DFT (r2SCAN) predicts that IrRuYB₂ (space group I4̄m2) has a Fermi-level DOS projected onto Y 4d orbitals (per eV per Y atom) of 0.28, a Fermi-level DOS projected onto Ru 4d orbitals (per eV per Ru atom) of 0.21, a Fermi-level DOS projected onto Ir 5d orbitals (per eV per Ir atom) of 0.14 and a Fermi-level DOS projected onto B 2p orbitals (per eV per B atom) of 0.11.
r2SCAN+rVV10 predicts that Tc₂HgYO₈ (space group P3̄m1) has a Fermi-level DOS projected onto Y 4d orbitals (per eV per Y atom) of 0.32, a Fermi-level DOS projected onto Hg 5d orbitals (per eV per Hg atom) of 0.001, a Fermi-level DOS projected onto Tc 4d orbitals (per eV per Tc atom) of 1.08 and a Fermi-level DOS projected onto O 2p orbitals (per eV per O atom) of 0.23.